Computed values

We ran MACE-MPA-0 (machine-learned potential) on RbTlLaInO4 (P2/m) and found that its mixing energy relative to Rb2LaInO4 and Tl2LaInO4 in the P2/m structure is 11.52 meV per atom.